Compound	Space group	System	Method	Remark	Result	measured
orthorhombic H2 Mg2 O5 Si1	Imm2	+2% biaxial strain in the (001) plane	r²SCAN	-	cell volume per atom 11.7 Å3/atom	-
trigonal ordered Mg0.5Zn0.5O	P3m1	-0.8% biaxial strain in the (0001) plane	HSE06+D4	-	calculated VBM–CBM gap 3.08 eV	Mg0.5Zn0.5O (alloy): band gap 4.5 eV (film)
monoclinic C2 N3 Nb2 W3	Pm	+2% biaxial strain in the (010) plane	LDA	-	a 5.124 Å; unit-cell parameter b 2.796 Å; lattice parameter c 7.824 Å; crystal density 12.59 g/cm3; average nearest-neighbor distance ⟨d_NN⟩ 2.193 Å; distance from nitrogen to the closest atom in its first coordination shell 2.172 Å	-
trigonal ordered TaW1.5Mo0.5N3	P3m1	+1% biaxial strain in the (11-20) plane	PBE	-	a 3.027 Å; lattice parameter c 19.01 Å; crystal density 12.18 g/cm3; average nearest-neighbor distance ⟨d_NN⟩ 1.996 Å; distance from tungsten to the closest atom in its first coordination shell 1.973 Å; longest W bond length in the first coordination shell 2.114 Å	-
rhombohedral La1 O6 Ru1 Sr2	R-3	-3% biaxial strain in the (11-20) plane	PBE	-	largest local magnetic moment (spin contribution) 1.523 μB; energy difference ΔE with respect to the unstrained lattice 17.45 meV per atom; average in-plane stress (tensile positive) -6.333 GPa	-
Ba2TiZrO6	P4/mmm	on the lattice of Ba2HfZrO6	r²SCAN	-	VRH shear modulus G 90.79 GPa; Hill Young's modulus E_H 220.0 GPa; elastic stiffness coefficient c11 243.0 GPa; elastic stiffness coefficient c12 73.27 GPa; elastic stiffness coefficient c13 71.24 GPa	-
hexagonal ordered Ge0.5Si0.5C	P-6m2	-	rev-vdW-DF2	-	calculated VBM–CBM gap 1.46 eV	-
monoclinic Br4 Sn1	P21/c	+1.5% shear strain between [010] and [001]	LDA	-	electron band mass 0.52 m₀	-
tetragonal Cu1 Na1 Se1	P4/nmm	-	LDA	-	VRH shear modulus G 24.36 GPa; Hill Young's modulus E_H 63.19 GPa; elastic stiffness coefficient c11 104.9 GPa; elastic stiffness coefficient c12 19.24 GPa; elastic stiffness coefficient c13 35.47 GPa; elastic stiffness coefficient c33 78.30 GPa	-
hexagonal Mo1 S1 Se1	P-6m2	-0.75% biaxial strain in the (0001) plane	GFN1-xTB (tight binding)	doubtful: it relaxed to a cell whose proportions differ from the given one's by over 8%	hole effective mass (harmonic mean over directions) 1.190 m₀; energy difference ΔE with respect to the unstrained lattice 1.148 meV per atom; average in-plane stress (tensile positive) -1.301 GPa	-
tetragonal Co1 Ni1 Si6 V1	I4mm	-	PBE	-	cell volume per atom 13.7 Å3/atom	-
trigonal ordered In0.25Ga0.75S	P3m1	-	PBE+D3(BJ)	-	cell volume per atom 22.5 Å3/atom	-
monoclinic Au10 Cd1 Sn1	C2	-1.5% biaxial strain in the (001) plane	PBEsol	-	cell volume per atom 17.7 Å3/atom	-
hexagonal BN	-	-1.2% biaxial strain in the (0001) plane	r2SCAN+rVV10	-	energy difference ΔE with respect to the unstrained lattice 9.591 meV per atom; average in-plane stress (tensile positive) -14.43 GPa	-
Hf2GeSiO8	C2/m	-	PET-MAD-S 1.6 (machine-learned potential)	-	VRH shear modulus G 136.2 GPa; Hill Young's modulus E_H 345.2 GPa; polycrystalline Poisson's ratio ν (Hill average) 0.268; polycrystalline longitudinal sound velocity 7.457 km/s; polycrystalline transverse sound velocity 4.200 km/s; elastic Debye temperature θ_D 635.3 K	-
orthorhombic Cs4 F1 P1	Pmn21	+4.5% biaxial strain in the (001) plane, other dimensions held	optB88-vdW	doubtful: it relaxed to a cell whose proportions differ from the given one's by over 8%	mean density of states in a window of roughly ±0.4 eV centred on E_F 0.245 states/eV per atom; energy difference ΔE with respect to the unstrained lattice 20.60 meV per atom; average in-plane stress (tensile positive) 1.666 GPa	-
Pd	Fm-3m	-	PBE	-	mean density of states in a window of roughly ±0.2 eV centred on E_F 2.240 states/eV per atom; mean carrier speed at the Fermi energy 2.810 10⁵ m/s	-
orthorhombic Mo3 Re1 S8	Imm2	-	r2SCAN+D3(BJ)	-	mean density of states in a window of roughly ±0.4 eV centred on E_F 0.258 states/eV per atom	-
rhombohedral Bi3 In1 Se3 Te3	R3m	-	r2SCAN+D4	doubtful: it includes the strain energy of another functional's geometry	enthalpy of formation -0.37 eV per atom	-
tetragonal Nb1 O8 Si2 Y1	I-4	-	SevenNet-l3i5 (machine-learned potential)	-	elastic stiffness coefficient c44 53.85 GPa	-
cubic Ga4 Mn1	Im-3m	-	rSCAN	-	cell volume per atom 17.2 Å3/atom	-
Ba2HfO4	I4/mmm	at 4 GPa	PBE	without LO-TO splitting	highest-frequency Γ mode without LO–TO splitting 544 cm-1	-
epsilon-Ag3Sn	Pmmn	+0.8% biaxial strain in the (010) plane	PBE	-	a 4.936 Å; unit-cell parameter b 6.014 Å; lattice parameter c 5.276 Å; crystal density 9.380 g/cm3; average nearest-neighbor distance ⟨d_NN⟩ 2.985 Å; distance from silver to the closest atom in its first coordination shell 2.978 Å	Ag3Sn (Pmmn): a = 2.99, c = 4.81 Å (on the paper's own axes); unstrained Ag3Sn (Cu3Ti type (oP8), Pmmn): density 9.93 g/cm³
A7 Sb	-	-0.5% uniaxial strain along [11-20]	PBEsol	-	energy difference ΔE with respect to the unstrained lattice 0.183 meV per atom; σ (uniaxial, tension positive) -0.294 GPa	-